Computed values

[DFT-PBEsol] TiAl (P4/mmm), randomly placed Al vacancies, 2.9 per 100 lattice sites, or 6% of the Al sites: calculated density = 3.89 g cm⁻³, volume change relative to the perfect crystal with the same number of lattice sites (uncertainty at least 0.5 percentage points) = -0.9 %
[HSE06-D3//r2SCAN+rVV10] acetic acid adsorbed on dried amorphous SiO2, with strained, exposed Si and 1.4 free OH per nm², intact molecule, surface coverage 0.69 nm^-2 (remark: the same calculation in r2SCAN+rVV10 missed its lab check; one small patch, and a learned potential made the glass; the surface is metastable, as it has a lower form; at best metastable, as a reacted form is lower in r2SCAN+rVV10): adsorption energy E_ads (negative = exothermic) = -1.46 eV